Simulation summary

At the DFT-HSE06 level, interstitial O next to interstitial O in alpha-Al2O3 (R-3c) (charge +1, spin 1/2, about C1 symmetry, nucleus: Al with 6 O at 1.77 to 2.16 Å, 2.85 Å from the atom with the most spin) shows an e²qQ/h of ²⁷Al of -10.5 MHz, an electric field gradient asymmetry parameter of 0.70, a N↑ − N↓ in the atom's Voronoi cell of 0.002 electrons, a s contribution to the site's PAW-sphere spin magnetisation of -0.001 electrons and a d-orbital spin population in the atom's PAW sphere of 0.001 electrons.
According to PBEsol on HSE06 geometries, a N-on-Al antisite in wurtzite aluminum nitride (P6_3mc) (charge -1, spin 1/2, about Cs symmetry, nucleus: Al with 4 N at 1.87 to 1.95 Å, 2.33 Å from the atom with the most spin, mean of 2 alike) has an e²qQ/h of ²⁷Al of 5.12 MHz and a N↑ − N↓ in the atom's Voronoi cell of 0.019 electrons.